Computed values

- NiSi2 (Fm-3m), hydrogen in an interstitial position (H_i), ground-state configuration, H adjacent to 8 Si and 6 Ni: r2SCAN nearest H–Si separation 2.28 Å, nearest H–Ni separation 2.74 Å, d(H–nearest ideal Si site) 2.33 Å
- Ti5Si3 (P63/mcm), hydrogen diffusing interstitially, at the highest-energy saddle point for 3D diffusion, H coordinated by 2 Si and 4 Ti: r2SCAN nearest H–Si separation 1.73 Å, nearest H–Ti separation 2.09 Å, d(H–nearest ideal Si site) 1.51 Å, H jump distance 0.61 Å